First-principles data

CrPd3 (R-3m); PET-OMat-S (machine-learned potential) (remark: not the ground state); atomic volume 15 Å³ per atom
L12 ScIn3; PBE; average DOS within approximately ±0.2 eV of the Fermi level 0.498 states/eV per atom; isotropic shear modulus μ (Hill approximation) 22.46 GPa; VRH-averaged elastic modulus E 59.65 GPa; second-order elastic constant C11 89.59 GPa; second-order elastic constant C12 41.73 GPa; second-order elastic constant C44 21.54 GPa
ordered Mg0.4Cd0.6O (R3m); SevenNet-0 (machine-learned potential); E_form -1.6 eV per atom
Al2AsSb (P-4m2); PET-MAD-S 1.6 (machine-learned potential); bulk elastic modulus 58 GPa
RuCo2Ni (P-6m2); PBEsol; theoretical E_gap 0.0 eV
LaTaO4 (Pmn21); r²SCAN; E_form -3.3 eV per atom
VTaC2 (P2/m); PBE; atomic volume 10 Å³ per atom
AlGa3B4N4P4 (P-6m2), biaxial ε∥ = +3%, (0001) plane; HSE06@PBE (remark: doubtful: the k-points may have missed a band edge, or a crossing of bands); theoretical lowest direct band-gap energy E_dir 0.914 eV
WMoO6 (Pm), -1% biaxial strain in the (001) plane; rev-vdW-DF2; longest center-to-vertex distance in the Mo coordination polyhedron 2.063 angstrom; ε⊥ (normal to the (001) plane) 1.670 %
ordered Sn0.5Si0.5O2 (P321); rigid-ion Morse (force field); lowest zone-center optical phonon frequency (negative if imaginary) -49.28 cm^-1
CuGeO2, atomically thin sheet; LDA (remark: doubtful); average DOS within approximately ±0.2 eV of the Fermi level 0.215 states/eV per atom
GeSnS2Se2 (P3m1); r2SCAN+D3(BJ); E_form -0.3 eV per atom
ordered Zr0.75Ti0.25O2 (Amm2); PBEsol; atomic volume 11 Å³ per atom
La2ScAlO6 (R-3), biaxial ε∥ = -1.6%, (0001) plane; PBEsol; lattice constant a 5.467 angstrom; lattice constant c 13.52 angstrom; calculated density 6.345 g/cc; nearest-neighbor distance averaged over all atoms 2.006 angstrom; distance from oxygen to the closest atom in its first coordination shell 1.893 angstrom; longest center-to-vertex distance in the O coordination polyhedron 2.050 angstrom
Ba2TiTaO6 (P4/mmm), biaxial ε∥ = +1%, (001) plane; MACE-MPA-0 (machine-learned potential); atomic volume 14 Å³ per atom
Pb2TiSnO6 (Amm2); GW (G0W0 from PBE); theoretical lowest direct band-gap energy E_dir 3.496 eV